| compound | space group | method | remark | energy of mixing from CdSbS2Br and CdInS2Br in the C2/m structure [meV/atom] |
|---|---|---|---|---|
| Cd2InSbS4Br2 | Cm | DFT-r2SCAN | doubtful: it includes the strain energy of another functional's geometry | 41.38 |